A surface Hf atom (bonded to 5 F, and to F of the adsorbate; 0.1 Å above the adsorbate-free surface's top heavy atom) beside reacted F2 (split into 2 × F (on Hf)) on monoclinic HfO2 (-111) surface after fluorination (18.3 × 10¹⁴ F atoms/cm²) (coverage 0.76 × 10¹⁴ cm⁻²) was studied in HSE06 ΔSCF on r²SCAN+rVV10 geometries (remark: its lab check passed, but had no case like this; the surface is metastable, as it has a lower form; other products may be lower; less sure for a transition metal in a compound), where its core-level Hf 4f7/2 binding-energy shift (relative to the substrate's own line) equals 2.19 eV.